monoclinic Li$_4$ZrCO$_6$ (#5) was studied in r2SCAN+rVV10 (remark: doubtful), where its hole mass (harmonic mean over directions) equals 2.182 m_e.
Within PBEsol, Li2SbNbO6 (R-3) is found to have a hole mass (harmonic mean over directions) of 2.073 m_e.
Within TASK, cubic antiperovskite Na$_3$OCl ((111)-plane biaxial strain: +2%) is found to have a hole mass (harmonic mean over directions) of 3.000 m_e.
TiWO5 (I4mm) was studied in vdW-DF (remark: doubtful), where its hole mass (harmonic mean over directions) equals 1.539 m_e.
SnSi3O8 (C2/m) was studied in PBE, where its hole mass (harmonic mean over directions) equals 1.377 m_e.
Within PBEsol, monoclinic ordered Hf$_{0.5}$Zr$_{0.5}$S$_2$ (#10) ((100) plane strained biaxially by +2%, remaining dimensions unchanged) is found to have a hole mass (harmonic mean over directions) of 0.691 m_e.
Within LDA, rhombohedral magnesium gallium aluminum oxide (Mg$_3$GaAlO$_6$) (#160) (remark: doubtful) is found to have a hole mass (harmonic mean over directions) of 2.829 m_e.
Li2SrNb2O7 (I4/mmm) was studied in PBEsol (remark: doubtful: the differences between the cells may be largely numerical noise or rounding), where its hole mass (harmonic mean over directions) equals 1.624 m_e.
monoclinic Au$_2$Al$_2$Se$_3$Te (#5) was studied in BLYP+U, where its hole mass (harmonic mean over directions) equals 0.384 m_e.
marcasite-type FeSe$_2$ (#58) was studied in r2SCAN, where its hole mass (harmonic mean over directions) equals 0.666 m_e.
InAl2SbAs2 (Imm2) was studied in mBJ (remark: doubtful), where its hole mass (harmonic mean over directions) equals 0.208 m_e.
PbCdSSe (P3m1) was studied in GLLB-SC, where its hole mass (harmonic mean over directions) equals 0.388 m_e.
Within PBEsol, monoclinic scandium indium nitride (Sc$_5$In$_2$N$_7$) (#12) ((001) plane strained biaxially by -2.25%, remaining dimensions unchanged) (remark: doubtful) is found to have a hole mass (harmonic mean over directions) of 0.595 m_e.
Within PBEsol, rhombohedral NaYSeTe (#160) is found to have a hole mass (harmonic mean over directions) of 0.364 m_e.
Within r2SCAN+rVV10, a two-dimensional crystal of magnesium titanium oxide (MgTiO$_3$) is found to have a hole mass (harmonic mean over directions) of 1.961 m_e and a mean in-plane Young's modulus of the sheet of 112.9 N/m.
Cd3ZnSe4 (Cm) (+2% biaxial strain in the (010) plane) was studied in GLLB-SC, where its hole mass (harmonic mean over directions) equals 0.275 m_e.